formula  space group  system  theory  remark  energy of substitution [eV]
Cu2CdSnTe4  I-42m  Si-for-Cd substitution (Si_Cd), sublattice concentration 1/4  DFT (r2SCAN)  doubtful  2.12